crystal & space group & theory & remark & result \\
\hline
magnesium cadmium hafnium nitride MgCd₂Hf₃N₆ & P31m & r2SCAN & - & mh* (harmonic average over directions) 0.456 m0; excess enthalpy over a mechanical mixture of P3m1 MgHfN₂ and P3m1 CdHfN₂ 1.566 meV/atom \\
Cd₂Zn₃HgS₅Te & P1 & r2SCAN & - & mh* (harmonic average over directions) 0.326 m0; excess enthalpy over a mechanical mixture of P3 Cd₂Zn₄S₅Te and P3 Cd₂Hg₄S₅Te -5.925 meV/atom \\
beryllium silver tin sulfide BeAg₂SnS₄ & I4̄ & PBEsol & - & mh* (harmonic average over directions) 0.472 m0 \\
Al₂Se₂Te & I4₁md & PBEsol & doubtful & mh* (harmonic average over directions) 0.518 m0 \\
MgCdPbHgSe₄ & I4̄ & LDA & - & mh* (harmonic average over directions) 1.018 m0 \\
MgCdTeSe & Cc & HSE06 & - & mh* (harmonic average over directions) 0.395 m0; G_VRH 15.41 GPa; modulus of elasticity (Hill average) 41.32 GPa; excess enthalpy over a mechanical mixture of I4̄2d MgCdSe₂ and I4̄2d MgCdTe₂ 9.043 meV/atom; Hill-averaged Poisson ratio 0.341; polycrystalline longitudinal sound velocity 3.720 km/s \\
Ba₃Sr₃Bi₂SbCl₃ & Cm & LDA & - & mh* (harmonic average over directions) 0.402 m0 \\
mercury zinc telluride HgZn₂Te₃ & Cc & PBEsol+D3(BJ) & - & mh* (harmonic average over directions) 0.112 m0 \\
rubidium beryllium chloride RbBeCl₃ & Cmc2₁ & r2SCAN & - & mh* (harmonic average over directions) 1.983 m0 \\
GaBN₂ & Amm2 & rev-vdW-DF2 & doubtful & mh* (harmonic average over directions) 1.814 m0 \\
WMoSeTe₃ & Pmn2₁ & SCAN & doubtful & mh* (harmonic average over directions) 1.743 m0 \\
MgGaAlSeS2Te & P1 & r2SCAN & doubtful & mh* (harmonic average over directions) 1.116 m0 \\